Calculations on rock salt GaN with In on 25% of the cation sites (stress-free, one quasi-random Ga36In12N48 cell) with GGA-PBEsol (remark: the same calculation in r2SCAN+rVV10 missed its lab check) yield a relative energy (wurtzite phase = 0) of 751.9 meV per formula unit.
With HSE06 on r2SCAN+rVV10 geometries, we obtain for layered h-GaN (constrained flat) with 41.7% Sc on the cation sublattice and the dopants restricted to every other c-plane (supercell of Ga28Sc20N48, σij = 0 for all components) (remark: not checked against measurements) a relative energy (wurtzite phase = 0) of 160.3 meV per formula unit.